Calculated properties

Within PW91, Pt$_7$Si$_4$ in P$\bar{6}$m2, #187 is found to have an average volume per atom of 16.0 Å³ per atom.
W2MoCrN4 in P-3m1 (-0.75% uniaxial strain along [11-20]) was studied in DFT-LDA (remark: doubtful), where its near-Fermi-level density of states (DOS, window half-width ≈ 0.2 eV) equals 0.443 states/eV per atom, its E(ε) − E(0) equals 0.961 meV per atom and its uniaxial stress (+ tensile, − compressive) equals -4.593 GPa.
Within GGA-PBEsol, RuCo7 in P4/mmm is found to have an E$_{form}$ of 0.10 eV atom⁻¹.
CdCl2-type NiCl$_2$ (+1% biaxial strain parallel to (0001)) was studied in rev-vdW-DF2 (remark: without LO-TO splitting), where its highest phonon wavenumber at q = 0 (without LO–TO splitting) equals 259 cm^-1.